[PBEsol] Ag7Au2Cu (space group #6) (remark: doubtful: the cell and its end members may not have kept one structure): ΔE_mix vs. P2/m Ag9Cu and P2/m Au9Cu = -28.15 meV/atom